| formula | system | functional | remark | ²H QCC (C_Q) [MHz] | electric-field-gradient (EFG) asymmetry η |
|---|---|---|---|---|---|
| amorphous indium gallium zinc oxide with an atomic ratio of In:Ga:Zn = 3:2:1 | H atom (of a hydroxyl; nearest O at 1.019 and 1.58 Å; its O has Ga at 1.87 Å (which has 4 O), In at 2.07 Å (6 O)) at interstitial H (charge +1; as a hydroxyl; nearest metals Ga at 2.4 Å, In at 2.6 Å, In at 2.9 Å, In at 2.9 Å and In at 3.1 Å) | LAK on r2SCAN geometries | such values missed their lab check, which had only other elements; a learned potential made the glass; includes a lasting rearrangement of the glass | 0.149 | 0.13 |